{"compound": "CaScNi2As2", "space_group": "P63/mmc", "method": "r2SCAN", "flat-surface solar absorptance [%]": 57, "localised surface plasmon Q factor (−ε1/ε2) for 633 nm light": 0.00, "spectral reflectance at 633 nm [%]": 40, "visible light transmission (VLT) at 10 nm film thickness [%]": 32, "633 nm reflectivity contrast between light polarizations [points]": 10, "mean interband contribution to Im ε between 800 and 2500 nm": 8.0}
{"compound": "cubic strontium antimonide (SrSb3)", "space_group": "Pm-3m, cubic", "method": "r2SCAN+rVV10", "flat-surface solar absorptance [%]": 19, "localised surface plasmon Q factor (−ε1/ε2) for 532 nm light": 1.59, "spectral reflectance at 532 nm [%]": 79, "visible light transmission (VLT) at 10 nm film thickness [%]": 25, "532 nm reflectivity contrast between light polarizations [points]": 0}